La3Au2Ga2 (C2/m) | DFT (PBEsol) | volume 26 Å3/atom
Tl2PbZn2S4 (C2/m) | DFT (PBEsol) | orientationally averaged effective hole mass (harmonic average) 0.617 m_0
C2N2O3 (Pnma) | r2SCAN+D3(BJ) | crystal density 1.719 g/cm3 | mean NN distance 1.242 Å | lattice parameter a 7.176 Å | lattice parameter b 12.19 Å | cell parameter along the c axis 4.418 Å | average first-shell bond length around the O site 1.384 Å
AuAg2SnBi (P3m1) | WC | calculated E$_{gap}$ 0.0 eV
ilmenite-type nickel titanium trioxide | vdW-DF2 | largest on-site spin moment 1.533 μ_B; vs observed: ordered moment 2.2 μB (trigonal, for Ni, 4.2 K)
SiBi$_4$Te$_7$ (P-3m1, no. 164), +0.75% isotropic strain within the (0001) plane | hybrid DFT (HSE06) | calculated minimum direct band gap 0.868 eV
4Hb-tantalum disulphide (P6$_3$/mmc, no. 194), (0001) biaxial strain, ε$_∥$ = +1.5%, ε$_⊥$ = 0 | HSE06+D3(BJ) | calculated E$_{gap}$ 0.0 eV
La$_3$Pt$_3$InGaSn (Pm, no. 6), -4.5% isotropic strain within the (100) plane | r2SCAN+SOC | mean density of states in a window of roughly ±0.2 eV centred on E$_F$ 0.509 states/eV per atom
KInP$_2$S$_7$ (C2, no. 5), pressurized to 0.5 GPa | GW (G0W0 from r2SCAN) | calculated E$_{gap}$ 3.7 eV
TaMoNiAl (F-43m, no. 216), uniaxial [001] strain of +1.5% | EAM (force field) | volume 16 Å3/atom
delafossite LaCuO2 (R-3m), +1.6% biaxial strain in the (10-10) plane | DFT (PBEsol) | CBM effective mass 0.78 m_0
Sr2CuF8 (C2/m) | DFT (PBEsol) | volume 15 Å3/atom
Sr$_2$CdO$_3$ (I4/mmm, no. 139) | DFT (PBEsol) | volume 16 Å3/atom
PtPd$_2$NiGe$_4$ (Pm, no. 6), uniaxial [001] strain of +4.5% | PET-OMat-S (machine-learned potential) | energy difference ΔE with respect to the unstrained lattice 8.845 meV atom⁻¹ | uniaxial tensile stress (negative in compression) 3.935 GPa
Zr$_2$Ga$_3$ (Cmcm, no. 63) | DFT (r2SCAN) | mean density of states in a window of roughly ±0.2 eV centred on E$_F$ 0.422 states/eV per atom | Hill-averaged shear modulus G$_H$ 73.88 GPa | VRH-averaged elastic modulus E 183.4 GPa | Voigt-Reuss-Hill Poisson ratio ν$_{VRH}$ 0.241 | v$_L$ (polycrystal) 5.532 km/s | transverse sound velocity v$_t$ of the polycrystalline aggregate 3.229 km/s
Ba$_3$CdO$_4$ (Amm2, no. 38) | WC (remark: doubtful: the gap is so narrow that the bands may be inverted) | CBM effective mass 0.24 m_0